formula & space group & system & theory & density of states N(E) averaged over approximately E$_{F}$ ± 0.2 eV [states/eV per atom] \\
\hline
Zr$_{2}$Pd$_{2}$Au & Cmcm & (001) surface plane, 4.9-Å-thick slab & r2SCAN meta-GGA & 0.709 \\